Calculated properties

When BaAl2Si4 (I4/mmm) is calculated with r2SCAN meta-GGA, the cell volume per atom is 23.3 Å^3/atom.
When La2MnAlO6 (I4/m) is calculated with GGA-PBE, the formation energy is -2.90 eV per atom.
When Ti4Ta7C7F2 (P3m1) is calculated with r2SCAN+rVV10, the calculated isolated monolayer bandgap is 0.00 eV.
As measured, FeSn (P6/mmm) has an ordered moment of 1.5 μB (hexagonal, for Fe, neutron diffraction). When CoSn-type iron monostannide is calculated with r2SCAN meta-GGA, the maximum local magnetic moment is 2.60 μB, the magnetization is 0.76 T, the magnitude of the spin polarisation of the Fermi-level density of states is 7 % and the energy gain of the FM state over the most stable alternative spin configuration is 12 meV per magnetic atom.
When Th3Sn2N (P4/mbm) is calculated with r2SCAN meta-GGA, the crystal density is 10.17 g cm⁻³, the cohesion energy is 5.77 eV per atom and the electronic DOS g(EF) is 0.53 per eV per atom.
When LiMn8Ge3 (Immm) is calculated with r2SCAN meta-GGA, the crystal density is 7.06 g cm⁻³, the cohesion energy is 3.39 eV per atom and the electronic DOS g(EF) is 0.40 per eV per atom.
We ran r2SCAN meta-GGA on TmAgSn (P-62m) and found that its crystal density is 9.60 g cm⁻³, its energy relative to competing phases is 20 meV per atom and its electronic DOS g(EF) is 0.13 per eV per atom.
When Li2HfN2 (P-3m1) is calculated with GGA-PBE, the crystal density is 7.28 g cm⁻³ and the cohesion energy is 5.21 eV per atom.
When HfGeN2 (R3m) is calculated with GGA-PBE, the calculated minimum vertical gap between the valence and conduction bands is 1.73 eV.
Experimentally, SrWO4 (I41/a) has a density of 6.354 g/cm³ (scheelite). When tetragonal strontium tungstate is calculated with HSE06 hybrid DFT, the calculated minimum vertical gap between the valence and conduction bands is 6.18 eV, the crystal density is 6.26 g cm⁻³ and the energy relative to competing phases is -134 meV per atom.
We ran r2SCAN meta-GGA on GdPt4Hg (F-43m) (remark: the magnetic order is undecided) and found that its magnetic moment is 1.16 μB per atom.
We ran r2SCAN meta-GGA on Zr5Sn3Si (P6_3/mcm) and found that its magnetic moment is 0.00 μB per atom.
We ran r2SCAN+rVV10 on ordered Cs0.2K0.8Br (Pmmn) and found that its magnetic moment is 0.00 μB per atom.
We ran GGA-PBE on LiOCN (R3m) and found that its calculated minimum vertical gap between the valence and conduction bands is 4.96 eV.
When RhGaAl (C222_1) is calculated with r2SCAN meta-GGA, the formation energy is -0.65 eV per atom.
We ran HSE06 hybrid DFT on BiF3 (bismuth trifluoride) (I-4) and found that its calculated energy gap is 5.67 eV.
We ran r2SCAN meta-GGA on RbAgF2 (I4/mcm) and found that its formation energy is -2.00 eV per atom.
In the lab, Fe3Si2O8 (P21/c) shows a density of 3.967 g/cm³ (laihunite, directly measured, natural mineral). When Fe3Si2O8 (P2_1/c) is calculated with r2SCAN meta-GGA, the crystal density is 4.14 g cm⁻³, the energy relative to competing phases is 88 meV per atom and the cohesion energy is 5.73 eV per atom.
We ran GGA-PBEsol on LiCuFeF6 (P4_2nm) and found that its magnetic moment is 0.44 μB per atom.
When CsH4F5 (I41/a) is calculated with r2SCAN meta-GGA, the formation energy is -2.00 eV per atom.
When Ca2Pt2Hg (Immm) is calculated with r2SCAN meta-GGA, the G is 29 GPa and the tensile modulus is 78 GPa.
We ran r2SCAN meta-GGA on Li17Cr7O24 (C2) and found that its formation energy is -2.20 eV per atom.
We ran HSE06 hybrid DFT on CsCrWCl6 (Cm) and found that its magnetic moment is 0.00 μB per atom.
When CaBi5O12 (P-31m) is calculated with the learned potential PET-MAD, at its own relaxed structure and not DFT's, the MLIP-relaxed volume is 15.03 Å^3/atom, the formation energy from a machine learning potential at its own optimized geometries is -1.248 eV per atom and the ML-potential decomposition energy (negative if stable, all structures relaxed with the same potential) is 53 meV per atom.
When EuScO3 (Pnma) is calculated with r2SCAN meta-GGA, the maximum local magnetic moment is 5.95 μB, the magnetization is 1.11 T and the energy gain of the FM state over the most stable alternative spin configuration is 3 meV per magnetic atom.
Experimentally, Rb3Bi2Br9 (orthorhombic, Pnma) has a band gap of 2.62 eV. We ran r2SCAN+rVV10 on Rb3Bi2Br9 (R3) and found that its calculated energy gap is 3.72 eV.
We ran r2SCAN+U+rVV10 on Co2WCl7 (P2/c) and found that its crystal density is 3.52 g cm⁻³.
When Pd3In2 (Pnma) is calculated with r2SCAN meta-GGA, the magnetic moment is 0.00 μB per atom.
When VCl4 (I222) is calculated with r2SCAN+U+rVV10 (remark: the magnetic order is undecided), the maximum local magnetic moment is 0.89 μB, the magnetization is 0.08 T and the energy gain of the FM state over the most stable alternative spin configuration is 0.0 meV per magnetic atom.
When SrCl2 (strontium chloride) (P-3m1) is calculated with vdW-DF3-opt2, the magnetic moment is 0.00 μB per atom.
We ran r2SCAN+rVV10 on ordered Mg0.5Cd0.5I2 (Cm) and found that its crystal density is 4.17 g cm⁻³, its energy relative to competing phases is 53 meV per atom and its cohesion energy is 2.41 eV per atom.
We ran r2SCAN meta-GGA on Rb2SiTe3 (C2/m) and found that its formation energy is -0.81 eV per atom.